First-principles data

a free-standing (110) film of 8 cation layers cut from tetragonal (P42/nmc) Hf0.5Zr0.5O2, indexed on a 3.6 × 3.6 × 5.2 Å cell, Hf and Zr in alternate planes, with 2 × (O replaced by 2 F) on each face per 26 Å² cell
functional: r2SCAN+rVV10
remark: not checked against measurements; it may have no barrier to the lower form; only metastable
cation interlayer distance d_1,2, counted from the higher-vacuum-level face: 2.699 Å
cation interlayer distance d_2,3, counted from the higher-vacuum-level face: 2.381 Å
cation interlayer distance d_3,4, counted from the higher-vacuum-level face: 2.688 Å
cation interlayer distance d_4,5, counted from the higher-vacuum-level face: 2.475 Å
cation interlayer distance d_5,6, counted from the higher-vacuum-level face: 2.543 Å
cation interlayer distance d_6,7, counted from the higher-vacuum-level face: 2.490 Å

freestanding ZrO₂ membrane with (011) faces and 8 cation layers, derived from the polar oIII polymorph (Pca2_1), polar axis c, 1×2 cell, with 1 × (O²⁻ added on the positive face and O²⁻ taken off on the negative face) per 76 Å² cell
functional: r2SCAN+rVV10
remark: not checked against measurements
interlayer spacing between cation layers 1 and 2 (numbered from the positively polarized surface): 1.494 Å
interlayer spacing between cation layers 2 and 3 (numbered from the positively polarized surface): 1.885 Å
interlayer spacing between cation layers 3 and 4 (numbered from the positively polarized surface): 1.738 Å
interlayer spacing between cation layers 4 and 5 (numbered from the positively polarized surface): 1.820 Å
interlayer spacing between cation layers 5 and 6 (numbered from the positively polarized surface): 1.758 Å
interlayer spacing between cation layers 6 and 7 (numbered from the positively polarized surface): 1.888 Å

freestanding (001)-oriented monoclinic HfO₂ (P21/c) thin film with a thickness of 8 cation layers, in-plane lattice relaxed, with areas as cut, bare
functional: r2SCAN+rVV10
remark: not checked against measurements
cation interlayer distance d_1,2, counted from the surface and averaged over the two sides of the slab: 2.614 Å
cation interlayer distance d_2,3, counted from the surface and averaged over the two sides of the slab: 2.675 Å
cation interlayer distance d_3,4, counted from the surface and averaged over the two sides of the slab: 2.619 Å
cation interlayer distance d_4,5, counted from the surface and averaged over the two sides of the slab: 2.659 Å

a free-standing (111) film of 2 cation layers cut from cubic (fluorite, Fm-3m) CeO2, bare
functional: r2SCAN+rVV10
remark: not checked against measurements
cation interlayer distance d_1,2, counted from the surface and averaged over the two sides of the slab: 3.091 Å

free-standing wurtzite (P6_3mc) ZnO(0001) slab with 6 cation layers, 2×2 cell, with 2 × (F⁻ added on the positive face and H⁺ added on the negative face) per 36 Å² cell
functional: r2SCAN+rVV10
remark: not checked against measurements
interlayer spacing between cation layers 1 and 2 (numbered from the positively polarized surface): 2.604 Å
interlayer spacing between cation layers 2 and 3 (numbered from the positively polarized surface): 2.606 Å
interlayer spacing between cation layers 3 and 4 (numbered from the positively polarized surface): 2.609 Å
interlayer spacing between cation layers 4 and 5 (numbered from the positively polarized surface): 2.607 Å
interlayer spacing between cation layers 5 and 6 (numbered from the positively polarized surface): 2.614 Å

isolated slab of 7 cation layers cleaved from bulk brookite TiO₂ parallel to (010), indexed on a 9.2 × 5.4 × 5.1 Å cell, bare
functional: r2SCAN+rVV10
remark: not checked against measurements
cation interlayer distance d_1,2, counted from the surface and averaged over the two sides of the slab: 2.692 Å
cation interlayer distance d_2,3, counted from the surface and averaged over the two sides of the slab: 2.721 Å
cation interlayer distance d_3,4, counted from the surface and averaged over the two sides of the slab: 2.720 Å

free-standing (0001) film of 6 cation layers cut from layered hexagonal (P63/mmc) GaN, indexed on a 3.3 × 3.3 × 4.7 Å cell, bare
functional: r2SCAN+rVV10
remark: not checked against measurements
cation interlayer distance d_1,2, counted from the surface and averaged over the two sides of the slab: 2.252 Å
cation interlayer distance d_2,3, counted from the surface and averaged over the two sides of the slab: 2.367 Å
cation interlayer distance d_3,4, counted from the surface and averaged over the two sides of the slab: 2.334 Å

freestanding (001)-oriented rutile SnO₂ (P42/mnm) film 5 cation layers thick, bare
functional: r2SCAN+rVV10
remark: not checked against measurements
cation interlayer distance d_1,2, counted from the surface and averaged over the two sides of the slab: 1.361 Å
cation interlayer distance d_2,3, counted from the surface and averaged over the two sides of the slab: 1.691 Å

free-standing wurtzite (P6_3mc) AlN(0001) slab with 10 cation layers, 2×2 cell, with 3 × (F⁻ added on the positive face and H⁺ added on the negative face) per 33 Å² cell
functional: r2SCAN+rVV10
remark: not checked against measurements
interlayer spacing between cation layers 1 and 2 (numbered from the positively polarized surface): 2.494 Å
interlayer spacing between cation layers 2 and 3 (numbered from the positively polarized surface): 2.496 Å
interlayer spacing between cation layers 3 and 4 (numbered from the positively polarized surface): 2.495 Å
interlayer spacing between cation layers 4 and 5 (numbered from the positively polarized surface): 2.494 Å
interlayer spacing between cation layers 5 and 6 (numbered from the positively polarized surface): 2.493 Å
interlayer spacing between cation layers 6 and 7 (numbered from the positively polarized surface): 2.493 Å